Calculated properties

When PbCd₂SSe₂ [P-3m1, trigonal] (biaxially strained by +2.4% in the (0001) plane) is calculated with GGA-PBE, the strain normal to the (0001) plane is -2.271 %. When hexagonal La₂O₃ [P-3m1, trigonal] (biaxially strained by -2% in the (0001) plane) is calculated with GGA-PBEsol, the strain normal to the (0001) plane is 2.567 %. We ran GGA-PBE on CoAgAl [P3m1, trigonal] (biaxially strained by +2.4% in the (0001) plane) and found that its strain normal to the (0001) plane is -1.728 %. When FeTaP₂I₂ [P-6m2, hexagonal] (biaxially strained by +1.6% in the (0001) plane) is calculated with PBE+D3(BJ), the strain normal to the (0001) plane is -0.183 %. When VMo₃N₄ [P-3m1, trigonal] (biaxially strained by -1% in the (0001) plane) is calculated with r²SCAN, the strain normal to the (0001) plane is 0.532 %. When PbSbAsO₆ [P312, trigonal] (biaxially strained by -1% in the (0001) plane) is calculated with GGA-PBE, the strain normal to the (0001) plane is 0.958 %. We ran GGA-PBEsol on InGa3O6 [R3] (-2.4% biaxial strain in the (0001) plane) and found that its strain normal to the (0001) plane is 2.047 %. We ran GGA-PBEsol on TiTaC₂ [R-3m, rhombohedral] (biaxially strained by -0.5% in the (0001) plane) and found that its strain normal to the (0001) plane is 0.327 %. We ran GGA-PBEsol on ordered Mg₀.₅Zn₀.₅SnO₃ [R3, rhombohedral] (biaxially strained by +1.2% in the (0001) plane) and found that its strain normal to the (0001) plane is -0.943 %. We ran GGA-PBEsol on TaTi₄C₅ [R-3m, rhombohedral] (biaxially strained by +0.75% in the (0001) plane) and found that its strain normal to the (0001) plane is -0.436 %. When ordered Ta₀.₇₅Nb₀.₂₅C [R-3m, rhombohedral] (biaxially strained by -1.5% in the (0001) plane) is calculated with DFT-LDA, the strain normal to the (0001) plane is 1.177 %. When Nb₃Mo₃Al₂ [R32, rhombohedral] (biaxially strained by -2% in the (0001) plane) is calculated with GGA-PBEsol, the strain normal to the (0001) plane is 1.948 %.